Simulation summary

Task: estimate the LAK result for Hf2VC3 (P-3m1, #164).
Answer: electronic density of states near the Fermi level (within about 0.4 eV) 0.306 states/eV per atom

Task: estimate the r2SCAN meta-GGA result for La replacing Sc in ScRuNiZn (F-43m, #216) (site fraction 1/8).
Answer: electronic density of states near the Fermi level (within about 0.4 eV) 0.568 states/eV per atom